compound  case  method  remark  distance from C to the nearest Ti [Å]
C in place of one Ti atom 0.2 Å below the TiN(100) surface  C relaxes off the site  rev-vdW-DF2  a host atom moved far off its site  2.08